formula  space group  system  method  remark  result  experiment
Ba2Sr2In3GaAl4  I4mm  -  PBEsol  -  energy of formation -0.36 eV per atom  -
Sb4O2S2TeSe  Cm  -1% uniaxial strain along [010]  r2SCAN+D3(BJ)  -  volume 23.7 Å³ per atom  -
Al2SbAs  P4/mmm  -  rev-vdW-DF2  doubtful: the cell and its end members may not have kept one structure  energy of mixing from AlAs and AlSb in the Fm-3m structure 63.77 meV/atom  -
Mg2IrCuN2  Pmmm  -  EV93  -  computed band gap 0.00 eV  -
SrTa2O6  C2/m  applied [100]–[010] shear of +1.2%  r2SCAN+D3(BJ)+SOC  -  computed smallest direct gap 4.688 eV  unstrained SrTa2O6 (orthorhombic, Pnma): band gap 4.4 eV
GdCuO2  P63/mmc  -  LDA+U  -  net moment 1.75 μB per atom  -
VNO2F6  Cmmm  -  LDA  doubtful  hole mass (harmonic mean over directions) 4.418 m_e  -
V6Ge2P  P-62m  -  PBEsol  -  volume 13.1 Å³ per atom  -
Cs2V2Br5Cl  Amm2  -  HISS  not the ground state  volume 32.6 Å³ per atom  -
MnPdO4  P-1  -  r2SCAN  -  largest spin moment on one atom 2.664 μB  -
CdAl4P4Se  R3m  -  optB86b-vdW  -  hole mass (harmonic mean over directions) 0.461 m_e  -
Au3CuCl4  I-42m  -  HSE06  -  mean electron mass 0.23 electron masses  -